Calculated properties

aluminium nitride, (S_{N}–S_{N}) defect complex, in its lowest form at each charge by r²SCAN (remark: not checked against measurements) => lowest principal value of the force dipole tensor at defect charge q = 0 (positive when it dilates the crystal) 31.8 eV, intermediate eigenvalue of the elastic dipole tensor in charge state 0 (positive for lattice expansion) 37.5 eV, maximum eigenvalue of the elastic dipole tensor Pij for q = 0 (positive = expansive) 42.2 eV
gallium(III) nitride, (Ca_{Ga}–As_{N}) defect complex, in its lowest form at each charge by DD-r2SCAN (remark: not checked against measurements) => lowest principal value of the defect elastic dipole, q = +2, Fermi energy at the valence-band maximum (expansion positive) 22.4 eV, middle eigenvalue of the elastic dipole tensor, charge state +2, EF at the valence band maximum (positive for lattice expansion) 31.2 eV, highest principal component of the elastic dipole tensor, P_max (charge state +2, Fermi level at the valence band maximum, positive for expansion of the host) 43.8 eV